First-principles data

A tellurium-site vacancy (VTe) in Ga2TeS2 (No. 9) (defect formation energy minimized over growth conditions) was studied in r²SCAN+rVV10 with HSE06 band edges (remark: further charges may be stable), where its formation energy with Fermi level in mid gap equals 1.99 eV. A substitutional oxygen impurity at the nitrogen site (ON) in beta-trisilicon tetranitride (Wyckoff 2c, x = 1/3, y = 2/3, z = 0.25, under growth conditions that most favour this defect) was studied in r²SCAN with HSE06 band edges, where its formation energy with Fermi level at valence band top (charge +1) equals -1.51 eV, its formation energy with Fermi level at valence band top (charge 0) equals 2.61 eV and its formation energy with Fermi level at valence band top (charge -1) equals 6.47 eV. the Ba8IrO2 (001) surface (No. 12) (O-terminated, with Ba beneath) was studied in r²SCAN+rVV10, where its work function equals 2.48 eV. Within DFT (r2SCAN), electron self-trapping in B2AsP (No. 115) (remark: no self-trapped carrier was found) is found to have a trapping energy of 0.00 eV. Within DFT (r2SCAN), the PuRu3B2 (10-10) surface (No. 191) (PuRu-terminated, with B beneath) is found to have a work function of 3.70 eV. the SrMg2NiF8 (110) surface (No. 65) (terminated by half a plane of Mg, with F beneath, from the bulk band edges) was studied in hybrid DFT (HSE06), where its electron affinity equals 1.92 eV. the Nb4NiP (101) surface (No. 124) (terminated by 2 Nb, with NiP beneath) was studied in DFT (r2SCAN), where its work function equals 4.06 eV. Within r²SCAN+rVV10 with HSE06 band edges, copper on the thallium site (CuTl) in TlCuThSe3 (No. 63) is found to have a zero phonon line (hole capture at charge -2) of 2.00 eV, a relaxation energy (hole capture at charge -2) of 0.92 eV, an emission peak if radiative (hole capture at charge -2) of 1.08 eV and an emission width at 300 K (hole capture at charge -2) of 0.52 eV.